DFT results

Compound & Space group & System & measured & Functional & Remark & Result \\
\hline
HfO2 & P42/nmc & (100) surface, 3.6 Å film & - & revPBE & - & ionization energy 5.96 eV \\
6H-CSi & P6$_3$mc & vanadium atom occupying a Si lattice site (site 2 of 3), 1 in every 24 substituted & - & MACE-MPA-0+D3(BJ) (machine-learned potential) & - & substitution energy 2.25 eV \\
tetragonal intermetallic NiAl$_4$ & I4/m & - & - & PBEsol & - & mean density of states in a window of roughly ±0.2 eV centred on E$_F$ 0.400 states/eV per atom \\
hexagonal SSeW & P$\bar{6}$m2 & neutral antisite S on the W sublattice (SW) (next to 6 S), cell size N$_{atoms}$ = 24 & - & B3LYP & - & computed highest occupied to lowest unoccupied eigenvalue gap 1.101 eV \\
trigonal calcium cadmium phosphide CaCd$_2$P$_2$ & P$\bar{3}$m1 & Si atom occupying a P lattice site (SiP), 1 in every 12 substituted & - & PBE & doubtful & total spin moment per cell 0.009 μ_B; highest spin magnetic moment among all atomic sites 0.001 μ_B \\
Ba2ZrTiO6 & Fm-3m & neutral O vacancy, 40-atom cell & - & PBEsol & - & average nearest-neighbor outward relaxation at the defect site 0.083 Å; largest displacement of a host atom 0.098 Å \\
rhombohedral ordered Ga$_{0.2}$Al$_{0.8}$Sb (11$\bar{2}$0) & R3m & 4.3 Å thick & - & r2SCAN & - & ionization energy 5.32 eV \\
trigonal Al$_2$As$_3$Ga$_4$P$_3$ & P3m1 & Si atom occupying a P lattice site (SiP) (site 3 of 3), 1 in every 9 substituted & - & rSCAN & doubtful: it includes the strain energy of another functional's geometry & substitution energy 2.13 eV \\
monoclinic N$_4$OSTi$_4$ & Cm & - & - & AM05 & doubtful: it includes the strain energy of another functional's geometry & energy relative to the composition-weighted average of Ti$_2$N$_2$O and Ti$_2$N$_2$S in their Cmc21 forms 4.832 meV/atom \\
monoclinic LaTaO4 & P21/c & (001) surface, 3.8 Å film & - & PBEsol & - & E$_{vac}$ − E$_{CBM}$ 1.55 eV \\
Hf4C3N & Pm-3m & neutral Hf interstitial, 32-atom cell, from the pure elements & - & MACE-MPA-0 (machine-learned potential) & - & ΔE$_f$ 10.91 eV \\
FePd & R-3m & Ni substituting for Pd, 12.5% Ni & - & PBE & - & mean density of states in a window of roughly ±0.4 eV centred on E$_F$ 0.927 states/eV per atom; electron spin polarization in an energy window around E$_F$ -63.93 %; total spin moment per cell 25.05 μ_B; highest spin magnetic moment among all atomic sites 2.819 μ_B \\
Mo3Se2S4 & - & neutral S-on-Se antisite in a sheet, 36-atom cell & - & HSE06 & doubtful & ionization energy 6.14 eV \\
scandium sulfide ScS & - & (110) film, roughly 9 Å in thickness, outermost Sc sites occupied by Pb & - & LDA & - & computed bandgap energy 0.00 eV \\
ZrSnSe4 & P2/m & sheet, 2 layers & - & LDA & - & WF 6.02 eV \\
cubic tin lead sulfide SnPb$_3$S$_4$ & Pm$\bar{3}$m & - & - & PBEsol & - & bulk elastic modulus 60 GPa \\
B1 ClNa & - & - & a = 5.638 Å (rock salt) & PBEsol & - & lattice constant a 5.610 Å \\
tantalum sulfide TaS$_2$ & - & sheet & - & r2SCAN & doubtful & mean density of states in a window of roughly ±0.4 eV centred on E$_F$ 0.591 states/eV per atom \\
orthorhombic ordered Ga$_{0.2}$Al$_{0.8}$P (100) & Imm2 & 7.8 Å thick & - & r2SCAN+rVV10 & - & ionization energy 5.95 eV \\
HfZr3Ti2N6 & P-3m1 & neutral Ti vacancy, 48-atom cell & - & PBEsol & - & average nearest-neighbor outward relaxation at the defect site 0.100 Å; largest displacement of a host atom 0.102 Å \\
Ru2Al3 & I4/mmm & Cd substituting for Al (next to 9 Al and 5 Ru), 1 in 27 & - & PBE & doubtful: it includes the strain energy of another functional's geometry & substitution energy 2.50 eV \\
TaSnSe4 & P-3m1 & - & - & PBE+D3(BJ) & - & mean density of states in a window of roughly ±0.4 eV centred on E$_F$ 0.313 states/eV per atom \\
AlB2-type HfB2 & P6/mmm & neutral Hf vacancy, 24-atom cell & - & r2SCAN & - & mean density of states in a window of roughly ±0.4 eV centred on E$_F$ 0.149 states/eV per atom \\
orthorhombic intermetallic FeCoPt$_2$ & Pmmm & - & - & EAM (force field) & - & Hill shear modulus 61.55 GPa; modulus of elasticity (Hill average) 169.2 GPa; Poisson's ratio from the Hill-averaged bulk and shear moduli 0.374; isotropic aggregate V$_P$ 4.333 km/s; v$_t$ (polycrystal) 1.942 km/s; θ$_D$^el 278.5 K \\
monoclinic lead hafnium zirconium sulfide Pb$_4$Hf$_3$ZrS$_{12}$ & Pm & - & - & PBE & - & orientationally averaged effective hole mass (harmonic average) 0.543 m0 \\
tetragonal intermetallic ThCr$_4$Al$_8$ & I4/mmm & Co atom occupying a Cr lattice site (CoCr), Co doping level: 25% & - & PBEsol & - & mean density of states in a window of roughly ±0.4 eV centred on E$_F$ 0.708 states/eV per atom; electron spin polarization in an energy window around E$_F$ -7.21 %; total spin moment per cell 4.341 μ_B; highest spin magnetic moment among all atomic sites 2.087 μ_B \\
trigonal platinum chromium antimonide PtCrSb$_2$ (10$\bar{1}$0) & P$\bar{3}$m1 & 3.6 Å thick & - & MACE-MPA-0 (machine-learned potential) & - & surface formation energy 0.67 J m⁻² \\
cubic intermetallic TaMn$_2$Al (110) & Fm$\bar{3}$m & 8.4 Å thick & - & PBEsol & - & surface formation energy 2.73 J m⁻² \\
trigonal C$_2$GeSi$_2$Sn (11$\bar{2}$0) & P3m1 & 5.3 Å thick & - & r2SCAN+D3(BJ)-ATM & - & surface formation energy 1.28 J m⁻² \\
InGaN2 & P3m1 & neutral N vacancy (site 4 of 8), 48-atom cell, from the pure elements & - & PBE+D3(BJ) & doubtful: it includes the strain energy of another functional's geometry & ΔE$_f$ 1.40 eV \\
D1a MoNi$_4$ (001) & - & 3.5 Å thick & - & PBEsol & - & mean NN distance 2.373 Å; slab thickness d between the centres of the outermost atoms 1.640 Å; separation of the closest pair of atoms 2.373 Å \\
graphite (C) & P6$_3$/mmc & neutral C vacancy (VC) (site 1 of 2), (0001)-oriented, in-plane biaxial strain of +3%, supercell size 48 atoms & - & SCC-DFTB+LJ (tight binding) & doubtful: the moment doesn't fit the electron count, so bands are partly filled on this k-mesh & total spin moment per cell 2.249 μ_B; highest spin magnetic moment among all atomic sites 0.643 μ_B \\